Calculated properties

crystal  space group  functional  formation energy per atom [eV atom⁻¹]
lanthanum palladium germanide La5Pd2Ge5  C2/m, No. 12  r2SCAN  -0.9
BaCa3Mg2  P4/mmm  r2SCAN  0.0
ordered Ba0.8Sr0.2  R-3m, No. 166  r2SCAN  0.0
vanadium nickel antimonide VNi15Sb4  P4/mmm, No. 123  r2SCAN  -0.1